DFT results

SrZrTeO₆ (P312), tantalum atom occupying a zirconium lattice site, 1 out of 6
functional: r²SCAN
a-axis length: 5.411 Å
lattice parameter c: 5.276 Å
mean distance between the dopant and its 6 nearest neighbours: 2.004 Å
relative variation of the volume per atom: -0.031 %

Mg2LaAu4Zn (R-3m)
functional: r²SCAN
a-axis length: 4.529 Å
lattice parameter c: 27.18 Å
mass density: 10.73 g/cm³
average nearest-neighbor distance: 2.795 Å
minimum atomic pair distance r_min: 2.712 Å

Co₄Cu intermetallic (P6̄m2), gold atom occupying a copper lattice site, 25% Au substitution
functional: r²SCAN
a-axis length: 2.515 Å
lattice parameter c: 20.57 Å
mean distance between the dopant and its 12 nearest neighbours: 2.667 Å
relative variation of the volume per atom: 3.912 %

lead iodide (PbI₂), ultrathin sheet
functional: r²SCAN
a-axis length: 4.626 Å
z_max − z_min of the atomic positions: 3.725 Å

MnCr2GeTe6 (R3), Co substituting for Cr (site 1 of 2), 1 in 6
functional: PBEsol
a-axis length: 6.846 Å
lattice parameter c: 18.11 Å
mean distance between the dopant and its 6 nearest neighbours: 2.598 Å
relative variation of the volume per atom: -1.834 %

lanthanum iron aluminum oxide (La₂FeAlO₆) (C2/m), silicon atom occupying an aluminum lattice site, 1 out of 4
functional: r²SCAN
remark: not the ground state
a-axis length: 9.414 Å
cell length b: 5.452 Å
lattice parameter c: 5.503 Å
mean distance between the dopant and its 6 nearest neighbours: 1.802 Å
relative variation of the volume per atom: -0.503 %

vanadium niobium oxide (VNb₄O₁₂) (P1)
functional: PBEsol
a-axis length: 5.061 Å
cell length b: 5.527 Å
lattice parameter c: 7.642 Å

CuAl2-type AgIn₂, yttrium atom occupying an indium lattice site, 1 out of 16
functional: r²SCAN
a-axis length: 6.865 Å
lattice parameter c: 5.727 Å
mean distance between the dopant and its 15 nearest neighbours: 3.405 Å
relative variation of the volume per atom: 0.007 %

cobalt gallium germanide (CoGaGe) (P4/nmm)
functional: r²SCAN
a-axis length: 3.961 Å
lattice parameter c: 5.432 Å
mass density: 7.845 g/cm³
average nearest-neighbor distance: 2.457 Å
minimum atomic pair distance r_min: 2.441 Å

calcium platinum gallium silicide (Ca₂Pt₄GaSi₃) (C222), indium atom occupying a silicon lattice site (5-fold site), 1 out of 9
functional: PBEsol
a-axis length: 6.319 Å
cell length b: 5.706 Å
lattice parameter c: 9.897 Å
mean distance between the dopant and its 5 nearest neighbours: 2.685 Å
relative variation of the volume per atom: 2.402 %

Mg4La2PtCu (Amm2), Co substituting for Cu, 1 in 4
functional: r²SCAN
a-axis length: 8.244 Å
cell length b: 4.367 Å
lattice parameter c: 10.35 Å
mean distance between the dopant and its 9 nearest neighbours: 2.865 Å
relative variation of the volume per atom: -0.576 %

Mg8YZn4 (I4/mmm), Cu substituting for Mg (14-fold site), 1 in 32
functional: r²SCAN
a-axis length: 9.697 Å
lattice parameter c: 5.392 Å
mean distance between the dopant and its 14 nearest neighbours: 3.072 Å
relative variation of the volume per atom: -1.199 %

Ta₃W₃C₂N₄ (P3m1), vanadium atom occupying a tungsten lattice site (site 2 of 3), 16.7% V substitution
functional: r²SCAN
a-axis length: 2.916 Å
lattice parameter c: 17.05 Å
mean distance between the dopant and its 6 nearest neighbours: 2.145 Å
relative variation of the volume per atom: -0.919 %

barium zinc silicide (Ba₂ZnSi₃) (Fmmm)
functional: r²SCAN
a-axis length: 8.352 Å
cell length b: 10.27 Å
lattice parameter c: 14.47 Å

scandium iridium silicide (ScIr₆Si₄) (P6̄m2)
functional: r²SCAN
a-axis length: 6.988 Å
lattice parameter c: 3.761 Å

V4Mo3Co (P4/mmm), W substituting for Mo (8-fold site), 1 in 12
functional: r²SCAN
a-axis length: 3.036 Å
lattice parameter c: 11.96 Å
mean distance between the dopant and its 8 nearest neighbours: 2.653 Å
relative variation of the volume per atom: 0.054 %

tantalum tungsten molybdenum selenide (TaW₂MoSe₈) (Cm)
functional: r2SCAN+D3(BJ)
a-axis length: 26.52 Å
cell length b: 3.340 Å
lattice parameter c: 5.784 Å
conventional-cell β: 102.6 °

Cs₄Cu₂SbBi (Amm2), zinc atom occupying a copper lattice site, 12.5% Zn substitution
functional: r²SCAN
a-axis length: 7.048 Å
cell length b: 11.87 Å
lattice parameter c: 8.004 Å
mean distance between the dopant and its 2 nearest neighbours: 2.539 Å
relative variation of the volume per atom: 0.678 %

La4SbAs2Te (P2/m), Br substituting for Te, 1 in 4
functional: r²SCAN
a-axis length: 7.731 Å
cell length b: 4.466 Å
lattice parameter c: 7.828 Å
mean distance between the dopant and its 6 nearest neighbours: 3.302 Å
relative variation of the volume per atom: -0.733 %

Ta₃W₂Ru intermetallic (P4/mmm), iron atom occupying a tungsten lattice site, 1 out of 8
functional: r²SCAN
a-axis length: 3.187 Å
lattice parameter c: 9.629 Å
mean distance between the dopant and its 8 nearest neighbours: 2.750 Å
relative variation of the volume per atom: -1.059 %

LaZr4Se8 (R-3m), S substituting for Se (3-fold site), 1 in 16
functional: r²SCAN
a-axis length: 7.574 Å
lattice parameter c: 21.30 Å
mean distance between the dopant and its 3 nearest neighbours: 2.568 Å
relative variation of the volume per atom: -0.203 %

yttrium gallium aluminum nitride (YGaAl₂N₄) (Pm), germanium atom occupying a gallium lattice site, 1 out of 4
functional: r²SCAN
a-axis length: 5.248 Å
cell length b: 3.297 Å
lattice parameter c: 5.769 Å
mean distance between the dopant and its 4 nearest neighbours: 1.877 Å
relative variation of the volume per atom: 0.423 %

LaScCu₄ intermetallic (Cmmm), cobalt atom occupying a copper lattice site, 1 out of 16
functional: r²SCAN
a-axis length: 4.228 Å
cell length b: 7.319 Å
lattice parameter c: 6.938 Å
mean distance between the dopant and its 7 nearest neighbours: 2.628 Å
relative variation of the volume per atom: -0.519 %

TaNbNi₂Al₄ intermetallic (Cm), zirconium atom occupying a tantalum lattice site, 1 out of 4
functional: r²SCAN
a-axis length: 9.000 Å
cell length b: 3.744 Å
lattice parameter c: 7.809 Å
mean distance between the dopant and its 12 nearest neighbours: 2.873 Å
relative variation of the volume per atom: 1.512 %